First-principles data

Calculations on a single Ru adatom on Cu(111) with Pb in a quarter of its top layer with transition-state theory on PBEsol with r²SCAN+rVV10's prefactor (remark: not checked against measurements; the adatom is metastable, as it's lower once it enters or rearranges the surface; functionals disagree on its spin; the added element's arrangement is assumed) yield a per-path rate constant for hopping in the lowest-barrier direction at 25 °C of 0.0035 s⁻¹, a per-path rate constant for hopping in the lowest-barrier direction at 100 °C of 3.4 s⁻¹, a per-path rate constant for hopping in the lowest-barrier direction at 250 °C of 8800 s⁻¹ and a per-path rate constant for hopping in the lowest-barrier direction at 400 °C of 690000 s⁻¹. Calculations on a single Ru atom adsorbed on the Rh(111) surface at a biaxial tensile strain of 1.5% with transition-state theory on r²SCAN+rVV10 with PBEsol's prefactor (remark: not checked against measurements; functionals disagree on its spin; the slab's magnetism may be an artefact; only a scale, as the barrier is under 3 kT) yield a per-path rate constant for hopping in the lowest-barrier direction at 400 °C of 2.3e+11 s⁻¹. With transition-state theory on PBEsol with r²SCAN+rVV10's prefactor, we obtain for an isolated W adatom on W(110) with in-surface Pt at a concentration of 1/4 ML (remark: not checked against measurements; the added element's arrangement is assumed) a per-path rate constant for hopping in the lowest-barrier direction at 25 °C of 8.9e-13 s⁻¹, a per-path rate constant for hopping in the lowest-barrier direction at 100 °C of 7.2e-08 s⁻¹, a per-path rate constant for hopping in the lowest-barrier direction at 250 °C of 0.028 s⁻¹ and a per-path rate constant for hopping in the lowest-barrier direction at 400 °C of 36 s⁻¹. Calculations on a single Ir adatom on Mo(110), with half a layer of O in threefold hollows (2×1) with transition-state theory on RPBE with r²SCAN+rVV10's prefactor (remark: the same calculation in r2SCAN+rVV10 missed its lab check on barriers; the adatom is metastable, as it's lower once it enters or rearranges the surface) yield a per-path rate constant for hopping in the lowest-barrier direction at 25 °C of 0.00013 s⁻¹, a per-path rate constant for hopping in the lowest-barrier direction at 100 °C of 0.24 s⁻¹, a per-path rate constant for hopping in the lowest-barrier direction at 250 °C of 1200 s⁻¹ and a per-path rate constant for hopping in the lowest-barrier direction at 400 °C of 140000 s⁻¹. Calculations on a single W adatom on Ru(0001) covered by one pseudomorphic Pt layer with transition-state theory on r²SCAN+rVV10 (remark: not checked against measurements; the added element's arrangement is assumed; the prefactor is assumed, and may be tenfold off) yield a per-path rate constant for hopping in the lowest-barrier direction at 25 °C of 7.8e+07 s⁻¹, a per-path rate constant for hopping in the lowest-barrier direction at 100 °C of 9.4e+08 s⁻¹, a per-path rate constant for hopping in the lowest-barrier direction at 250 °C of 1.8e+10 s⁻¹ and a per-path rate constant for hopping in the lowest-barrier direction at 400 °C of 9.5e+10 s⁻¹. With transition-state theory on HSE06//r²SCAN+rVV10 with r²SCAN+rVV10's prefactor, we obtain for an isolated Cu adatom on the bare GaN(10-10) surface (remark: the same calculation in r2SCAN+rVV10 missed its lab check on barriers) a per-path rate constant for hopping in the lowest-barrier direction at 25 °C of 1.1 s⁻¹, a per-path rate constant for hopping in the lowest-barrier direction at 100 °C of 400 s⁻¹, a per-path rate constant for hopping in the lowest-barrier direction at 250 °C of 330000 s⁻¹ and a per-path rate constant for hopping in the lowest-barrier direction at 400 °C of 1.4e+07 s⁻¹. Calculations on the Cu monomer on Co(0001) with a quarter of the first-layer atoms replaced by Ge with transition-state theory on r²SCAN+rVV10 with RPBE's prefactor (remark: not checked against measurements; the added element's arrangement is assumed) yield a per-path rate constant for hopping in the lowest-barrier direction at 25 °C of 8.3e+06 s⁻¹, a per-path rate constant for hopping in the lowest-barrier direction at 100 °C of 9.5e+07 s⁻¹, a per-path rate constant for hopping in the lowest-barrier direction at 250 °C of 1.5e+09 s⁻¹ and a per-path rate constant for hopping in the lowest-barrier direction at 400 °C of 7.2e+09 s⁻¹. Calculations on an isolated Au adatom on the clean (001) surface of tetragonal β-Mo2N-type W2N with transition-state theory on RPBE with rev-vdW-DF2's prefactor (remark: the same calculation in r2SCAN+rVV10 missed its lab check on barriers; the surface is metastable, as it has a lower form) yield a per-path rate constant for hopping in the lowest-barrier direction at 25 °C of 450 s⁻¹, a per-path rate constant for hopping in the lowest-barrier direction at 100 °C of 41000 s⁻¹, a per-path rate constant for hopping in the lowest-barrier direction at 250 °C of 7.1e+06 s⁻¹ and a per-path rate constant for hopping in the lowest-barrier direction at 400 °C of 1.2e+08 s⁻¹.